Calculated properties

crystal & case & method & remark & distance from Be to its nearest atom [Å] \\
\hline
an extra Be atom in amorphous Al2O3 & charge 0, mean over cells' lowest sites & r²SCAN & this method missed its lab check; a learned potential made the glass & 1.57 \\